CaTlSeBr [R3m] by DFT (LDA) (remark: without LO-TO splitting) → highest optical phonon frequency at Γ 221 cm-1
Zr4PdZn [Cmmm] by DFT-r2SCAN → average volume per atom 20.3 Å³/atom
InGa3PAs3 [R3m], uniaxially strained by +1% along [1-100] by DFT-PBEsol → energy difference ΔE with respect to the unstrained lattice 0.712 meV atom⁻¹, uniaxial stress (tension positive) 0.990 GPa
AgZn2I5 [P1], P = 3 GPa by r2SCAN+D3(BJ)-ATM → computed lowest direct band-gap energy E_dir 2.687 eV
Hg3SSe2 [Cmc21] by SOGGA11 → average volume per atom 31.3 Å³/atom
Ga5AlSb6 [P31m] by DFT-PBEsol (remark: doubtful: the gap is so narrow that the bands may be crossed or inverted) → computed lowest direct band-gap energy E_dir 0.087 eV
Ni2Cu2Al [I4/mmm], ε_biax = -2% in the (001) plane by DFT-r2SCAN → electronic DOS in a window of about ±0.2 eV centered on the Fermi energy 0.388 states/eV per atom, energy difference ΔE with respect to the unstrained lattice 1.724 meV atom⁻¹, avg. in-plane stress (+ = tension) -0.649 GPa
LaPtGa2Al [Imm2] by DFT-r2SCAN → computed bandgap energy 0.00 eV
ordered Mg0.5Zn0.5O [P4/nmm] by DFT-PBEsol (remark: without LO-TO splitting) → highest optical phonon frequency at Γ 566 cm-1
cubic Mn2NiGa by DFT-PBEsol (remark: doubtful; without LO-TO splitting) → highest optical phonon frequency at Γ 268 cm-1
RbMgSb [P4/nmm] by DFT-PBEsol (remark: without LO-TO splitting) → highest optical phonon frequency at Γ 258 cm-1
MnFe7 [Fm-3m], constrained to the MnNi7 lattice by HSE03 → computed bandgap energy 0.00 eV